Simulation summary

Within LAK, Hf3NbFe8 [P3m1] (-1.6% uniaxial strain along [0001]) is found to have a calculated band gap of 0.00 eV.
Within RPBE, an ultrathin sheet of AuAlSe₂ (biaxial strain ε_∥ = +3%) is found to have an elastic strain energy of 10.59 meV/atom and a mean in-plane stress (σ_xx + σ_yy)/2 (negative in compression) of 1.212 N/m.
MoVTe₄ [#187] (+1.5% equibiaxial strain in (0001)) was studied in rev-vdW-DF2, where its (0001) out-of-plane strain equals -1.270 %.
Sr₂HfSnO₆ [#87] was studied in SevenNet-0 (machine-learned potential) (remark: without LO-TO splitting), where its highest phonon wavenumber at q = 0 (without LO–TO splitting) equals 751 1/cm.